Computed values

## SnZnCu<sub>2</sub>SeS<sub>3</sub> (P1), V<sub>Sn</sub>
r2SCAN with HSE06 band edges results
remark: further charges may be stable
charge-state transition level (1+/2+) referenced to the VBM: 0.23 eV
charge-state transition level (1+/2+) under the CBM: 0.93 eV
charge-state transition level (2-/1+) referenced to the VBM: 0.61 eV
charge-state transition level (2-/1+) under the CBM: 0.55 eV

## ZrO2 (Pca21), interstitial Co
r2SCAN with HSE06 band edges results
remark: further charges may be stable
charge-state transition level (3+/4+) referenced to the VBM: 0.54 eV
charge-state transition level (3+/4+) under the CBM: 4.96 eV
charge-state transition level (2+/3+) referenced to the VBM: 1.95 eV
charge-state transition level (2+/3+) under the CBM: 3.55 eV
charge-state transition level (1+/2+) referenced to the VBM: 2.59 eV
charge-state transition level (1+/2+) under the CBM: 2.91 eV

## Te (R-3), interstitial H
HSE06 results
charge-state transition level (1-/1+) referenced to the VBM: 0.56 eV
charge-state transition level (1-/1+) under the CBM: 0.33 eV

## SrAu2S2 (I41/amd), La on Sr's site
HSE06 results
remark: further charges may be stable
charge-state transition level (1-/1+) referenced to the VBM: 2.39 eV
charge-state transition level (1-/1+) under the CBM: 0.04 eV

## calcium pyrovanadate (Ca<sub>2</sub>V<sub>2</sub>O<sub>7</sub>) (C2/m), F<sub>O</sub>, site 4i at 0.39 0 0.71
r2SCAN with HSE06 band edges results
remark: further charges may be stable
charge-state transition level (0/1+) referenced to the VBM: 3.10 eV
charge-state transition level (0/1+) under the CBM: 1.68 eV

## In3GaO6 (R-3), interstitial Ga
HSE06 results
remark: further charges may be stable
charge-state transition level (2+/3+) referenced to the VBM: 2.79 eV
charge-state transition level (2+/3+) under the CBM: 0.21 eV
charge-state transition level (1+/2+) referenced to the VBM: 2.90 eV
charge-state transition level (1+/2+) under the CBM: 0.09 eV
charge-state transition level (0/1+) referenced to the VBM: 2.97 eV
charge-state transition level (0/1+) under the CBM: 0.02 eV

## bismuth oxyselenide (Bi<sub>2</sub>O<sub>2</sub>Se) (C2/c), F<sub>Se</sub>
HSE06 results
charge-state transition level (0/1+) referenced to the VBM: 1.61 eV
charge-state transition level (0/1+) under the CBM: 0.00 eV

## monoclinic hafnium(IV) oxide, Y<sub>Hf</sub>-Y<sub>Hf</sub> associate
HSE06 results
remark: the host may rearrange around Y_Hf–Y_Hf(+1)
charge-state transition level (0/1+) referenced to the VBM: 0.34 eV
charge-state transition level (0/1+) under the CBM: 5.35 eV

## BaCaMgAsP (Cmc21), Ba vacancy
r2SCAN+rVV10 with HSE06 band edges results
charge-state transition level (1-/0) referenced to the VBM: 0.02 eV
charge-state transition level (1-/0) under the CBM: 1.29 eV
charge-state transition level (2-/1-) referenced to the VBM: 0.09 eV
charge-state transition level (2-/1-) under the CBM: 1.22 eV

## Cs<sub>3</sub>B<sub>6</sub>H<sub>12</sub>Se<sub>4</sub>Br (P6<sub>3</sub>mc), Be<sub>B</sub>, site 6c at 0.44 0.56 0.67
DD-RSH-CAM results
charge-state transition level (1-/1+) referenced to the VBM: 3.25 eV
charge-state transition level (1-/1+) under the CBM: 3.88 eV

## MgCu<sub>2</sub>SiS<sub>4</sub> (I-42m), V<sub>Mg</sub>
r2SCAN with HSE06 band edges results
charge-state transition level (1-/0) referenced to the VBM: 0.09 eV
charge-state transition level (1-/0) under the CBM: 2.88 eV
charge-state transition level (2-/1-) referenced to the VBM: 0.60 eV
charge-state transition level (2-/1-) under the CBM: 2.38 eV

## β-strontium carbodiimide, N<sub>i</sub>
DD-RSH-CAM results
charge-state transition level (0/1+) referenced to the VBM: 2.11 eV
charge-state transition level (0/1+) under the CBM: 3.86 eV
charge-state transition level (1-/0) referenced to the VBM: 3.40 eV
charge-state transition level (1-/0) under the CBM: 2.58 eV
charge-state transition level (2-/1-) referenced to the VBM: 4.88 eV
charge-state transition level (2-/1-) under the CBM: 1.10 eV

## OsSbSe (P21/c), N on Se's site
HSE06 results
remark: further charges may be stable
charge-state transition level (1+/2+) referenced to the VBM: 0.23 eV
charge-state transition level (1+/2+) under the CBM: 1.56 eV
charge-state transition level (1-/1+) referenced to the VBM: 0.68 eV
charge-state transition level (1-/1+) under the CBM: 1.11 eV

## Ga<sub>2</sub>Ba<sub>4</sub>O<sub>7</sub> (P2<sub>1</sub>/c), Ga<sub>i</sub>
HSE06 results
charge-state transition level (1+/3+) referenced to the VBM: 2.71 eV
charge-state transition level (1+/3+) under the CBM: 2.33 eV
charge-state transition level (1-/1+) referenced to the VBM: 4.01 eV
charge-state transition level (1-/1+) under the CBM: 1.03 eV
charge-state transition level (2-/1-) referenced to the VBM: 4.06 eV
charge-state transition level (2-/1-) under the CBM: 0.98 eV

## monoclinic germanium monophosphide (C2/m), C<sub>P</sub>, site 4i at 0.34 0 0.32
r2SCAN+rVV10 with HSE06 band edges results
charge-state transition level (1-/0) referenced to the VBM: 0.31 eV
charge-state transition level (1-/0) under the CBM: 0.80 eV

## CaGeSiO<sub>5</sub> (C2/c), Li<sub>Ca</sub>
HSE06 results
remark: further charges may be stable
charge-state transition level (1-/0) referenced to the VBM: 0.88 eV
charge-state transition level (1-/0) under the CBM: 4.85 eV